Computed values

[r²SCAN+rVV10] methylated amorphous SiO2 (a model of SiOCH), with 2.8 Si-CH3 and 1.4 OH per nm², reaction O-H* + Ir(MeCp)(chd) → O-Ir(chd)* + MeCpH (Ir(MeCp)(chd) = (1,3-cyclohexadiene)(methylcyclopentadienyl)iridium), 1.45 nm² cell (remark: one patch of a glass that a learned potential made; the slab may have a lower form): length of the new Ir-O bond in the product = 1.92 Å